Calculated properties

With HISS, we obtain for the Sn_Si-Vac_Si complex in α-quartz SiO2 (total spin moment of 0 μB in the -2 charge state and 1 μB in the -3 charge state) (remark: the same atoms are lower as another defect; a lower electronic state was found; it has rearranged away from the named sites; one charge is never the lowest (negative U); an unsure charge correction; one vibration describes it poorly; from an extrapolated curve; such values missed their lab check) a HR factor, q = -3, starting at the q = -2 geometry of 52.
Calculations on an O atom (bonded to 1 In, 1 Ga and 2 Zn; 2.81 Å from the defect) at interstitial H (charge -1; as H on metal; nearest metals In at 1.9 Å, Ga at 1.9 Å, Zn at 2.6 Å, Ga at 2.8 Å and Zn at 3.1 Å) in amorphous indium gallium zinc oxide with an atomic ratio of In:Ga:Zn = 1:4:1 with r2SCAN (remark: such values missed their lab check; a learned potential made the glass; usually not the lowest form at this charge; includes a lasting rearrangement of the glass; the sign means little, as η is near 1) yield a NQCC C_Q for ¹⁷O of 1.89 MHz and an EFG asymmetry parameter η of 0.97.
Calculations on heavily Cd-doped GaAlAs2 (P-4m2) with 3.12% substitution on the Ga sublattice (3.4×10²⁰ cm⁻³) (non-SOC calculation, ordered alloy host at its undoped r2SCAN lattice constants, periodic neutral impurity array) with TASK on r²SCAN geometries (remark: not checked against measurements) yield a depth of the Fermi level below the VBM of 0.115 eV and an E_CBM − EF of 2.061 eV.
Calculations on the breaking of the Ge-Si bond in a cluster model of SiGe, Ge(OH)3-SiH3, by HF with H3O⁺ participation in the aqueous phase (3 extra explicit H2O, [preassociated etchant] = 1 M, associative mechanism) with r²SCAN-D4/SMD//B3LYP-D4 (remark: this method missed its lab check; the change with temperature is unreliable; ωB97M-V's barriers for Ge and SiGe are far above those from measured etch rates) yield a common logarithm of the transition-state theory (TST) rate per bond per second with 1 molar pre-associated etchant at 80 °C of -16.2.
With HSE06, we obtain for the C_Si-Ti_Si complex in beta-Si3N4 [#176] (charge -3, spin 1/2, about C1 symmetry, nucleus: N with 1 C at 1.43 Å, 1 Si at 1.70 Å and 1 Ti at 1.91 Å, 1.91 Å from the atom with the most spin) an isotropic part of the nitrogen-14 hyperfine tensor of -5.62 MHz, a ¹⁴N anisotropic hyperfine constant b (A∥ = a + 2b) of -0.68 MHz, a quadrupolar coupling constant CQ for nitrogen-14 of 2.75 MHz, an EFG asymmetry parameter η of 0.18, a Voronoi spin population of the atom of -0.009 electrons and a s-projected spin magnetization within the atom's PAW sphere of -0.002 electrons.
With LAK on r²SCAN geometries, we obtain for InGaZnO4:La (R3m) at a doping concentration of 7.7×10²⁰ cm⁻³ (6.25% of In replaced) (ordered uncharged dopants in a crystal with separate gallium and zinc layers, r2SCAN-optimized lattice of the undoped material, spin-orbit effects ignored) (remark: not checked against measurements) a change in VBM energy due to doping, with the host atom cores as reference of 0.008 eV, an unfolded spectral weight of the valence band maximum of 98 %, a La contribution to the valence band maximum of 0.1 %, a CBM energy of the doped crystal relative to the pristine CBM, after alignment at the host cores of 0.096 eV, a retained spectral weight at the conduction band minimum (CBM) of 96 % and a La character at the bottom of the conduction band of 0.2 %.
With r2SCAN, we obtain for a Zn atom (bonded to 4 O; 2.66 Å from the defect) at interstitial H (charge +1; as a hydroxyl; nearest metals Ga at 2.4 Å, Zn at 2.6 Å, Zn at 2.7 Å, In at 2.7 Å and Ga at 3.0 Å) in amorphous In-Ga-Zn oxide (In:Ga:Zn = 2:1:3) (remark: such values missed their lab check; a learned potential made the glass) a nuclear quadrupole coupling constant C_Q of ⁶⁷Zn of -22.2 MHz and an EFG asymmetry parameter η of 0.59.
Calculations on Ir on Ge's site in diamond-cubic Ge [Fd-3m] (charge -1, no free-carrier scattering) with PBEsol (partly with r²SCAN force constants) + T-matrix and Boltzmann transport (remark: the same calculation in r2SCAN missed its lab check on dopants that give free carriers; rough, as its electronic state depends on the k-points; the host's gap nearly or wholly closes in this functional; the force constants are rough; sensitive to a small gap between the defect's levels) yield a lattice contribution to the thermal conductivity at room temperature with 1 × 10¹⁷ defects per cm³ of 48.9 W/mK, a phonon thermal conductivity at room temperature and a defect density of 1 × 10¹⁸ cm⁻³ of 45.2 W/mK, a lattice heat conductivity for 1 × 10¹⁹ defects per cubic centimeter at room temperature of 34.4 W/mK, a lattice contribution to the thermal conductivity at room temperature with 1 × 10²⁰ defects per cm³ of 16.3 W/mK and a lattice thermal conductivity at room temperature for a defect concentration of 1 × 10²¹ cm⁻³ of 4.45 W/mK.
Calculations on a single Ta adatom on Al(111) under 1.5% of biaxial tension with RPBE (remark: not checked against measurements; the adatom is metastable, as it's lower once it enters or rearranges the surface) yield a lowest-barrier direction's hop activation energy of 0.248 eV and an E_exch, barrier for swapping with a top-layer atom of 0.096 eV.
With PBEsol ΔSCF on HSE06 geometries, we obtain for an In atom (bonded to 5 O at 2.09 to 2.33 Å; 3.8 Å from the defect's centre; 4.1 Å into the amorphous InGaZn4O7 from the interface) at a Zn vacancy with added H (charge +2; spin moment 1 μB; 2.5 Å into the amorphous InGaZn4O7 from the interface) in a stack of bilayer of a-HfO2 on top of a-InGaZn4O7 (remark: atoms' shifts narrowly missed their lab check; one small model of the interface; the mean of any spin-split line; includes a wider rearrangement of the stack; atoms move off their sites; the passivant doesn't stay bonded at the defect) an In 3d CLS vs. mean BE inside defect-free a-InGaZn4O7 of -0.09 eV.
With binary-encounter-Bethe (BEB) theory on G0W0 levels//ωB97X-D3(BJ), we obtain for gaseous AlMeI (name: iodo(methyl)aluminium) (remark: not checked against measurements) an electron energy E_max at peak ionization cross section of 54 eV.
Calculations on the S_O-Sn_Hf complex in baddeleyite-type HfO2 (charge -1, spin 1/2, on the O site with 3 Hf at a mean 2.08 Å, about C1 symmetry, nucleus: O with 3 Hf at 2.09 to 2.24 Å and 1 Sn at 2.13 Å, 2.13 Å from the atom with the most spin) with DD-PBE0 on HSE06 geometries (remark: this charge is never the stable one) yield an isotropic ¹⁷O hyperfine constant A_iso of -86.0 MHz, an anisotropic ¹⁷O hyperfine coupling constant b (A∥ = a + 2b) of -9.01 MHz, an eQV_zz/h at the ¹⁷O nucleus of -1.99 MHz and a Voronoi spin population of the atom of 0.070 electrons.
Calculations on an O atom (bonded to 2 Ga and 1 Zn; 3.63 Å from the defect) at interstitial H (charge -1; as H on metal; nearest metals Ga at 1.6 Å, Ga at 2.7 Å, Zn at 3.0 Å, Zn at 3.0 Å and Ga at 3.1 Å) in amorphous Ga-Zn oxide (Ga:Zn = 2:1) with r2SCAN (remark: such values missed their lab check; a learned potential made the glass; usually not the lowest form at this charge) yield a NQCC C_Q for ¹⁷O of 4.38 MHz and an EFG asymmetry parameter η of 0.18.
With PBEsol ΔSCF on r²SCAN+rVV10 geometries, we obtain for a C atom (bonded to 3 H and B) of intact adsorbed BMe3 on bare NiSi(010), in the setting Pnma, whose b is the shortest axis (coverage 0.89 per nm²) (remark: not checked against measurements; the thin slab distorts; the surface is metastable, as it has a lower form) a core-level C 1s binding-energy shift (relative to C bonded to 3 H and B in gaseous BMe3, after adding the adsorbate-free surface's work function) of -1.52 eV.
Calculations on Ni interstitial in a-GeS2 (q = +1, average of the lowest-energy sites of the cells) with r2SCAN (remark: a learned potential made the glass; the guest binds to a flaw of the glass in some cells; charge or spin leaves the guest in some cells) yield an electrons lost by Ni according to Bader charge analysis of 0.71 e and a spin moment of the whole cell (N↑ − N↓) of 1 μ_B.
With rev-vdW-DF2, we obtain for N/RuAl(110) (single adatom, bare surface) a minimum adatom–Ru distance at the TS of the lowest-barrier hop of 1.79 Å, an adatom height at the transition state of the easiest hop, relative to the clean surface's outermost atom of 1.22 Å, a Bader partial charge at the lowest-barrier hop's transition state of -1.22 e and a size of the adatom's Hirshfeld spin moment at the activated state of the easiest hop of 0.00 μ_B.
With PBEsol, we obtain for Al diffusion along the [1-210] symmetric tilt boundary with a (10-12) boundary plane in hcp Ru (remark: the same calculation in r2SCAN missed its lab check) an activation energy for diffusion along [1-210] (including any defect formation energy) of 3.78 eV and an activation energy for diffusion along [10-1-1] (including any defect formation energy) of 4.20 eV.
With RPBE//rev-vdW-DF2, we obtain for the reaction Al(CH3CH(CH2)CH3)3* → Al(CH3CH(CH2)CH3)2* + CH3CH(CH2)CH3* on Al/Ni-terminated NiAl(110) precovered with 7.3 CO per nm² (simulation cell of 1.64 nm² in the surface plane) (remark: the barrier may be far too high, as the top wasn't joined to the reactant; any barrier to entering the layer is left out; no saddle, as the path falls straight to the products) an E_max(proposed path) − E(gas-phase reactant) of 2.61 eV.
With rev-vdW-DF2 on r²SCAN+rVV10 geometries, we obtain for the reaction Si-Si + CH3OH → Si-OCH3 + H-Si of one molecule with one Si-Si bond in non-crystalline SiC hydrogenated to 42 at.% H (cell formula Si40C44H60) (reacting bond 2.4 Å, picked for a low TS and a low product, attacked Si CN = 3 C + 1 Si, leaving Si CN = 3 C + 1 Si, angles to the bond 96°/101°/118°) (remark: not checked against measurements; the glass is a bond-switching model) an energy of the pre-reaction complex relative to the gas-phase molecule and the bare glass of -0.42 eV.
Calculations on dissociation of adsorbed COOH into adsorbed CO and OH on the (101) surface of θ-CuAl2, Al/Cu-terminated with r²SCAN+rVV10//rev-vdW-DF2 (remark: the same calculation in rev-vdW-DF2 missed its lab check; the saddle is mainly another motion than the bond's breaking) yield an activation energy from the adsorbed reactant of 0.84 eV.
Calculations on Cl_i in Nb [#229] (HCl/H2 atmosphere at 1 bar per gas, in the absence of compound formation) with r²SCAN+rVV10 on rescaled r²SCAN geometries (remark: not checked against measurements) yield a log₁₀ solubility of Cl (Cl/host atomic ratio) at 100 °C of -25.2, a log₁₀ solubility of Cl (Cl/host atomic ratio) at 400 °C of -16.2 and a log₁₀ solubility of Cl (Cl/host atomic ratio) at 800 °C of -11.9.
Calculations on an O atom (bonded to 1 In, 1 Ga and 1 Zn; 3.05 Å from the defect) at an O vacancy with one H 2.4 Å away (charge -1; as H on metal; the missing O was bonded to 2 Ga and 1 Zn; the metals nearest to the vacant site are Zn at 1.4 Å, Ga at 1.4 Å, Ga at 2.0 Å, Zn at 3.4 Å and Zn at 3.7 Å) in amorphous phase of InGaZnO4 (3 K/ps quench) with LAK on r²SCAN geometries (remark: such values missed their lab check; a learned potential made the glass; it may ionize in a larger cell; metals trap two of the electrons, and in HSE06 such forms are almost never as stable as charge +1) yield a NQCC C_Q for ¹⁷O of 3.08 MHz.
Calculations on the etch step *Pd + *Cl → PdCl(g) (the Pd is an adatom, and takes Cl from the terrace) on Pd(111) with 1.0 Cl/nm² on the terrace (lateral cell area of 1.05 nm²) with RPBE//r²SCAN+rVV10 (remark: not checked against measurements; its electronic state is in doubt) yield a reaction energy excluding product desorption of 0.03 eV and a ΔE_rxn with the product adsorbed in its lowest-energy form found of -0.21 eV.
With r²SCAN ΔSCF on r²SCAN+rVV10 geometries, we obtain for a surface O atom (bonded to 3 Cu, and to Hf of the adsorbate; 0.1 Å above the adsorbate-free surface's top heavy atom) beside intact adsorbed HfCp(NMe2)3 on bare Cu2O(111) surface (θ = 0.81 nm⁻²) (remark: its lab check passed, but had no case like this; another termination may be more stable; the surface is metastable, as it has a lower form; partly dissociated, with a bond stretched by over 18%) a BE(O 1s) relative to E_vac of the surface prior to adsorption (single-line experimental calibration) of 536.08 eV, an O 1s CLS relative to the substrate component of 0.35 eV, an initial-state contribution to the O 1s core-level shift relative to the substrate peak of 0.08 eV and a final-state (screening) contribution to the O 1s binding energy shift from the substrate line of 0.27 eV.